First-principles data

HSE06 on r2SCAN geometries predicts that a Zn atom (neighbours O at 1.95, 2.01 and 2.04 Å; H at 1.59 Å; nearest metal Zn at 2.71 Å; 1.59 Å from the defect) at interstitial H (charge -1; as H on metal; nearest metals Zn at 1.6 Å, Zn at 2.0 Å, In at 2.7 Å, Ga at 2.8 Å and Zn at 3.1 Å) in a-InGaZnO4 cooled at a rate of 270 × 10¹² K/s (remark: such values missed their lab check; a learned potential made the glass; usually not the lowest form at this charge; includes a lasting rearrangement of the glass) has a ⁶⁷Zn quadrupolar coupling constant C_Q of -22.6 MHz and an electric-field-gradient (EFG) asymmetry η of 0.61.

r2SCAN meta-GGA gives a Zn atom (bonded to 4 O at 1.90 to 2.01 Å) in amorphous In-Zn oxide (In:Zn = 1:1) (defect-free, quenched sample 4) (remark: such values missed their lab check; a learned potential made the glass) a ⁶⁷Zn quadrupolar coupling constant C_Q of 25.0 MHz and an electric-field-gradient (EFG) asymmetry η of 0.08.

r2SCAN meta-GGA gives a Zn atom (bonded to 4 O; 2.55 Å from the defect) at interstitial H (charge +1; as a hydroxyl; nearest metals Zn at 2.5 Å, In at 2.7 Å, In at 2.8 Å, In at 3.2 Å and In at 3.2 Å) in a-In–Ga–Zn–O with cation ratio In:Ga:Zn = 2:1:1 (remark: such values missed their lab check; a learned potential made the glass) a ⁶⁷Zn quadrupolar coupling constant C_Q of 20.5 MHz and an electric-field-gradient (EFG) asymmetry η of 0.79.

HSE06 on r2SCAN geometries predicts that a Zn atom (bonded to 4 O; 2.67 Å from the defect) at interstitial H (charge -1; as H on metal; nearest metals Ga at 1.6 Å, Ga at 1.9 Å, Ga at 2.6 Å, Zn at 2.7 Å and Zn at 3.2 Å) in Ga-Zn-O in the amorphous phase (Ga:Zn at. ratio 2:1) (remark: such values missed their lab check; a learned potential made the glass; usually not the lowest form at this charge) has a ⁶⁷Zn quadrupolar coupling constant C_Q of 15.7 MHz.

r2SCAN meta-GGA predicts that a Zn atom (bonded to 3 O; to 4 O without the defect; 3.28 Å from the defect) at interstitial H (charge -1; as a hydroxyl; nearest metals Ga at 2.5 Å, Zn at 2.8 Å, In at 2.9 Å, Ga at 3.0 Å and Zn at 3.3 Å) in a-In–Ga–Zn–O with cation ratio In:Ga:Zn = 1:1:2 (remark: such values missed their lab check; a learned potential made the glass; metals trap two of the electrons, and in HSE06 such forms are almost never as stable as charge +1; includes a lasting rearrangement of the glass) has a ⁶⁷Zn quadrupolar coupling constant C_Q of 21.9 MHz and an electric-field-gradient (EFG) asymmetry η of 0.44.

r2SCAN meta-GGA predicts that a Zn atom (with a share of the trapped electrons; neighbours O at 1.95, 2.04 and 2.11 Å; nearest metal Zn at 2.48 Å; 1.89 Å from the defect) at an O vacancy holding one H (charge -1; as H on metal; the missing O was bonded to 1 In and 3 Zn; nearest metals Zn at 1.9 Å, Zn at 2.0 Å, Zn at 2.1 Å, In at 2.1 Å and Zn at 3.0 Å) in amorphous In-Zn oxide (In:Zn = 1:3) (remark: such values missed their lab check; a learned potential made the glass; it may ionize in a larger cell; metals trap two of the electrons, and in HSE06 such forms are almost never as stable as charge +1) has a ⁶⁷Zn quadrupolar coupling constant C_Q of 14.5 MHz and an electric-field-gradient (EFG) asymmetry η of 0.68.

LAK on r2SCAN geometries gives a Zn atom (bonded to 4 O; 3.05 Å from the defect) at an O vacancy holding one H (charge -1; as H on metal; the missing O was bonded to 1 Ga and 3 Zn; nearest metals Ga at 1.7 Å, Zn at 2.0 Å, Zn at 2.7 Å, Zn at 3.1 Å and Zn at 3.2 Å) in a-In–Ga–Zn–O with cation ratio In:Ga:Zn = 1:3:6 (remark: such values missed their lab check; a learned potential made the glass; it may ionize in a larger cell; metals trap two of the electrons, and in HSE06 such forms are almost never as stable as charge +1) a ⁶⁷Zn quadrupolar coupling constant C_Q of 25.0 MHz.

LAK on r2SCAN geometries predicts that a Zn atom (bonded to 4 O; 2.29 Å from the defect) at interstitial H (charge -1; as a hydroxyl; nearest metals Zn at 2.3 Å, Zn at 2.4 Å, Zn at 2.8 Å, Zn at 2.8 Å and In at 2.8 Å) in a-In–Ga–Zn–O with cation ratio In:Ga:Zn = 5:1:6 (remark: such values missed their lab check; a learned potential made the glass; it may ionize in a larger cell; metals trap two of the electrons, and in HSE06 such forms are almost never as stable as charge +1; includes a lasting rearrangement of the glass) has a ⁶⁷Zn quadrupolar coupling constant C_Q of 31.7 MHz.

LAK on r2SCAN geometries gives a Zn atom (bonded to 4 O; 3.75 Å from the defect) at interstitial H (charge -1; as a hydroxyl; nearest metals Zn at 2.4 Å, Zn at 2.4 Å, Zn at 2.6 Å, Zn at 2.6 Å and Zn at 3.3 Å) in Ga-Zn-O in the amorphous phase (Ga:Zn at. ratio 1:5) (remark: such values missed their lab check; a learned potential made the glass; it may ionize in a larger cell; metals trap two of the electrons, and in HSE06 such forms are almost never as stable as charge +1; includes a lasting rearrangement of the glass) a ⁶⁷Zn quadrupolar coupling constant C_Q of 18.1 MHz.

LAK on r2SCAN geometries predicts that a Zn atom (bonded to 4 O; 3.88 Å from the defect) at interstitial H (charge -1; as a hydroxyl; nearest metals In at 2.4 Å, Zn at 2.5 Å, In at 2.6 Å, Zn at 2.6 Å and Ga at 3.5 Å) in a-In–Ga–Zn–O with cation ratio In:Ga:Zn = 1:1:4 (remark: such values missed their lab check; a learned potential made the glass; it may ionize in a larger cell; metals trap two of the electrons, and in HSE06 such forms are almost never as stable as charge +1) has a ⁶⁷Zn quadrupolar coupling constant C_Q of 17.2 MHz.

HSE06 on r2SCAN geometries predicts that a Zn atom (bonded to 4 O; 3.69 Å from the defect) at an O vacancy holding one H (charge +1; as H on metal; the missing O was bonded to 1 In, 1 Ga and 2 Zn; nearest metals Zn at 1.8 Å, Zn at 2.1 Å, In at 2.5 Å, Ga at 2.9 Å and Zn at 3.4 Å) in a-In–Ga–Zn–O with cation ratio In:Ga:Zn = 4:2:3 (remark: such values missed their lab check; a learned potential made the glass) has a ⁶⁷Zn quadrupolar coupling constant C_Q of 25.5 MHz.

r2SCAN meta-GGA predicts that a Zn atom (bonded to 4 O; 3.01 Å from the defect) at interstitial H (charge -1; as a hydroxyl; nearest metals Zn at 2.4 Å, Zn at 2.4 Å, Zn at 2.6 Å, Zn at 2.8 Å and Zn at 2.9 Å) in In-Zn-O in the amorphous phase (In:Zn at. ratio 1:5) (remark: such values missed their lab check; a learned potential made the glass; it may ionize in a larger cell; metals trap two of the electrons, and in HSE06 such forms are almost never as stable as charge +1; includes a lasting rearrangement of the glass) has a ⁶⁷Zn quadrupolar coupling constant C_Q of 8.7 MHz and an electric-field-gradient (EFG) asymmetry η of 0.60.